{"compound": "hexagonal Ac3 Al1 Mg1 S7", "space_group": "P63, no. 173", "method": "r2SCAN", "cell volume per atom [Å^3/atom]": 24.9}
{"compound": "Rb2H(OH)", "space_group": "Cm", "method": "r2SCAN+rVV10", "magnetization M [μB per atom]": 0.00}
{"compound": "Ba2Zn2As2O", "space_group": "C2/m", "method": "r2SCAN", "theoretical smallest direct gap [eV]": 1.14}
{"compound": "monoclinic Ca1 Ge1 I4", "space_group": "P21/m, no. 11", "method": "HSE06", "theoretical smallest direct gap [eV]": 3.25}